According to r2SCAN meta-GGA, Y3Mg3Pd2Au (space group P-62m) has a number of electrons in occupied 4d states per Y atom of 2.2, an EF-referenced center of mass of the occupied Y 4d partial DOS of -1.98 eV, a number of electrons in occupied 4d states per Pd atom of 9.4, an EF-referenced center of mass of the occupied Pd 4d partial DOS of -3.43 eV, a number of electrons in occupied 5d states per Au atom of 9.7 and an EF-referenced center of mass of the occupied Au 5d partial DOS of -5.40 eV.
At the r2SCAN meta-GGA level, Ag2CdSiSe2S2 (space group C2) shows a number of electrons in occupied 4d states per Ag atom of 9.9, an occupied Ag 4d band center relative to the valence band maximum of -3.22 eV, a number of electrons in occupied 4d states per Cd atom of 10, an occupied Cd 4d band center relative to the valence band maximum of -8.56 eV, a number of electrons in occupied 3p states per Si atom of 2.2 and a number of electrons in occupied 4p states per Se atom of 4.8.
According to r2SCAN meta-GGA, Ba2Au5Ga5 (space group Amm2) has a number of electrons in occupied 4p states per Ga atom of 2.5 and an EF-referenced center of mass of the occupied Ga 4p partial DOS of -3.68 eV.
According to r2SCAN meta-GGA, CaCo2GeP (space group I4mm) has a number of electrons in occupied 3d states per Co atom of 8.0, an EF-referenced center of mass of the occupied Co 3d partial DOS of -2.09 eV, a number of electrons in occupied 4s states per Ge atom of 1.5, an EF-referenced center of mass of the occupied Ge 4s partial DOS of -9.25 eV, a number of electrons in occupied 4p states per Ge atom of 3.3 and an EF-referenced center of mass of the occupied Ge 4p partial DOS of -3.59 eV.
According to r2SCAN meta-GGA, LiYMgCl6 (space group P-31c) has a number of electrons in occupied 4d states per Y atom of 1.6, a number of electrons in occupied 3p states per Cl atom of 5.6 and an occupied Cl 3p band center relative to the valence band maximum of -1.42 eV.
At the r2SCAN meta-GGA level, Ca2Pt2Sn (space group C2/c) shows a number of electrons in occupied 5d states per Pt atom of 9.3, an EF-referenced center of mass of the occupied Pt 5d partial DOS of -3.37 eV, a number of electrons in occupied 5s states per Sn atom of 1.6, an EF-referenced center of mass of the occupied Sn 5s partial DOS of -7.78 eV, a number of electrons in occupied 5p states per Sn atom of 3.3 and an EF-referenced center of mass of the occupied Sn 5p partial DOS of -3.11 eV.
According to r²SCAN+rVV10, Sn3AsS6 (space group P21/m) has a number of electrons in occupied 5s states per Sn atom of 1.5, an EF-referenced center of mass of the occupied Sn 5s partial DOS of -6.92 eV, a number of electrons in occupied 5p states per Sn atom of 1.9, a number of electrons in occupied 4s states per As atom of 1.9, an EF-referenced center of mass of the occupied As 4s partial DOS of -11.03 eV and a number of electrons in occupied 4p states per As atom of 2.7.
At the r2SCAN meta-GGA level, CaGeF (space group R-3m) shows a number of electrons in occupied 4s states per Ge atom of 1.5, an occupied Ge 4s band center relative to the valence band maximum of -8.35 eV, a number of electrons in occupied 4p states per Ge atom of 3.1, an occupied Ge 4p band center relative to the valence band maximum of -2.72 eV, a number of electrons in occupied 2p states per F atom of 5.8 and an occupied F 2p band center relative to the valence band maximum of -6.95 eV.
According to r2SCAN meta-GGA, Ca2GdBiO6 (space group R3) has a number of electrons in occupied 5d states per Gd atom of 1.2, an occupied Gd 5d band center relative to the valence band maximum of -2.03 eV, a number of electrons in occupied 4f states per Gd atom of 7.1, an occupied Gd 4f band center relative to the valence band maximum of -1.78 eV, a number of electrons in occupied 6s states per Bi atom of 1.0 and an occupied Bi 6s band center relative to the valence band maximum of -8.14 eV.
At the r²SCAN+U level, MnPaTiO6 (space group C2/c) shows a number of electrons in occupied 3d states per Mn atom of 4.9, an occupied Mn 3d band center relative to the valence band maximum of -3.55 eV, a number of electrons in occupied 6d states per Pa atom of 1.5, an occupied Pa 6d band center relative to the valence band maximum of -3.61 eV, a number of electrons in occupied 5f states per Pa atom of 1.5 and an occupied Pa 5f band center relative to the valence band maximum of -1.97 eV.
At the r²SCAN+U level, In2UCl6 (space group P21/c) shows a number of electrons in occupied 3p states per Cl atom of 5.3 and an occupied Cl 3p band center relative to the valence band maximum of -2.56 eV.
At the r²SCAN+rVV10 level, potassium calcium bromide (KCaBr3) (space group Cmcm) shows a number of electrons in occupied 3p states per K atom of 6.0, an occupied K 3p band center relative to the valence band maximum of -11.76 eV, a number of electrons in occupied 4p states per Br atom of 5.8 and an occupied Br 4p band center relative to the valence band maximum of -1.08 eV.